ordered Ba0.5Ca0.5WO4 in I-4m2, no. 119 was studied in DFT (PBEsol), where its mean atomic volume equals 17 Å³/atom.
MoS3 in Imma (-1% biaxial strain in the (001) plane) was studied in r2SCAN meta-GGA, where its mean atomic volume equals 19 Å³/atom.
Within DFT (PBEsol), MgCdNb2S7 in C2, no. 5 is found to have a mean atomic volume of 25 Å³/atom.
KRuO3 in P4/mmm was studied in r2SCAN meta-GGA, where its mean atomic volume equals 12 Å³/atom.
KMg4Sb3 in R-3m, no. 166 (+3% biaxial strain parallel to (0001)) was studied in optB88-vdW, where its mean atomic volume equals 32 Å³/atom.
ordered Mg0.6Zn0.4S in R-3m, no. 166 was studied in DFT (PBEsol), where its mean atomic volume equals 17 Å³/atom.
Within HSE06 hybrid DFT, ordered PbS0.2Te0.8 in R3m, no. 160 is found to have a mean atomic volume of 44 Å³/atom.
Within SCAN, B3As2Sb in I-4m2, no. 119 is found to have a mean atomic volume of 15 Å³/atom.